DFT-r2SCAN run on Ag2CoO2 in P-3m1 finished: formation energy = -0.8 eV per atom
DFT-PBE run on Cu4Sc5O10 in C2/m finished: largest atomic moment = 0.19 μB, magnetisation = 0.04 T, size of the spin polarisation at Fermi level = 98 %, lead of parallel spins over the best other order = 3 meV per magnetic atom
r²SCAN+U run on Rb2PbCl6 in Fm-3m finished: net magnetic moment = 0.0 μB per atom
r²SCAN+U run on K2Ag4Cr3O12 in P1, spin-restricted finished: volume = 16 Å³ per atom
DFT-PBE run on Rb3MgH5 in I4/mcm finished: net magnetic moment = 0.0 μB per atom
DFT-r2SCAN run on CuHg2InTe4 in I-42m finished: formation energy = -0.3 eV per atom
DFT-PBE run on BeThN2 in I-42d, spin-restricted finished: formation energy = -0.9 eV per atom
DFT-r2SCAN run on ferroelectric LiTaO3 finished: shear modulus = 92.8 GPa, Young's modulus = 226 GPa [measured: shear modulus = 92.02 GPa (trigonal, 298 K, Hill average of single-crystal elastic constants), Young's modulus = 200 GPa (approximate value)]
DFT-PBE run on ZrVW8 in P4/n finished: formation energy = 0.0 eV per atom
DFT-r2SCAN run on ZrMnNi2 in Fm-3m finished: bulk modulus = 147 GPa
DFT-HSE06 run on Rb2KYF6 in Fm-3m finished: computed least direct gap = 8.13 eV, density = 3.31 g/cm³, energy above competing phases = 31 meV/atom
DFT-r2SCAN run on MnInCl3 in Pm-3m finished: volume = 25 Å³ per atom
DFT-r2SCAN run on Ce2SbN2 in I4/mmm finished: volume = 21 Å³ per atom
DFT-r2SCAN run on Mg4Au2P3 in R-3m finished: width of the middle 80% of the filled Au d states = 1.32 eV
r²SCANh run on KCuSe in P63/mmc finished: formation energy = -0.9 eV per atom
DFT-r2SCAN run on Eu2CuO4 in I4/mmm finished: density = 7.95 g/cm³, energy above competing phases = -18 meV/atom, cohesive energy = 5.28 eV/atom
DFT-r2SCAN run on Sc4Zr3O12 in R3 finished: volume = 12 Å³ per atom
DFT-r2SCAN run on Ta2VCoB4 in Amm2 finished: net magnetic moment = 0.0 μB per atom
DFT-r2SCAN run on Li3Sc2P3 in R-3m finished: density = 2.71 g/cm³, energy above competing phases = 36 meV/atom, cohesive energy = 4.08 eV/atom, states at Fermi level = 0.05 per eV per atom
r²SCAN+rVV10 run on CrVF5 in C2/c finished: net magnetic moment = 0.0 μB per atom [measured: saturation moment per atom = 0.123 μB]
r²SCAN+rVV10 run on Cs3NiO2 in Pnnm finished: volume = 27 Å³ per atom
DFT-PBE run on Pb3(AsO4)2 in Cm finished: formation energy = -1.3 eV per atom [measured: Pb3(AsO4)2 (phase not stated): formation enthalpy = -1780.2 kJ/mol (single crystal, 298.15 K)]
r²SCAN+rVV10 run on FeZnGe in P4/nmm finished: largest atomic moment = 2.59 μB, magnetisation = 0.64 T, size of the spin polarisation at Fermi level = 6 %, lead of parallel spins over the best other order = 29.3 meV per magnetic atom
DFT-HSE06 run on BaLu2MgO5 in Cmcm, spin-restricted finished: computed least direct gap = 5.18 eV, density = 7.83 g/cm³